Computed values

compound  symmetry  theory  volume per atom [A^3/atom]
AuCuPd  I4mm, no. 107  r2SCAN  15